DFT (PBE) gives MoNbAl4 in P2 (at 2.5 GPa) a cell volume per atom of 15.9 Å³/atom. DFT (PBEsol) gives Cd2MgS5Sn2 in Imm2, no. 44 a D(E) averaged from about 0.2 eV below to about 0.2 eV above EF of 0.133 states/eV per atom. DFT (PBEsol) predicts that F8Mn3Zn in P-42m, no. 111 (+1.2% [001] uniaxial strain) has a unit-cell edge length a of 5.147 Å, a unit-cell edge length c of 5.233 Å, a crystallographic density Dx of 4.577 g/cm³, a mean distance to the closest neighbouring atom of 2.061 Å, a shortest Mn nearest-neighbour distance of 2.142 Å and a distance from manganese to the furthest atom in its first coordination sphere of 2.367 Å. DFT (LDA) gives bcc Fe in Im-3m, no. 229 a net spin moment of 2.03 Bohr magnetons per atom. Experiment gives it a saturation moment per atom of 2.2 μB (bcc). DFT (PBEsol) gives HfZrN2 in P4/mmm (+3% biaxial strain in the (100) plane) a D(E) averaged from about 0.2 eV below to about 0.2 eV above EF of 0.308 states/eV per atom, an average Fermi velocity of 10.02 10⁵ m/s, a ΔE vs. the undeformed cell of 33.03 meV per atom and a mean in-plane normal stress in the tension-positive convention of 14.83 GPa. PET-OMat-S (machine-learned potential) gives Cs4TiGeCl12 in R-3m a lowest zone-center optical phonon frequency (negative if imaginary) of 23.03 cm^-1. revPBE predicts that Ba2FeNbO6 in P4/mmm, no. 123 has a net spin moment of 0.43 Bohr magnetons per atom. optB88-vdW predicts that Nb2Ru3Si3V in Amm2, no. 38 has a calculated E_gap of 0.00 eV.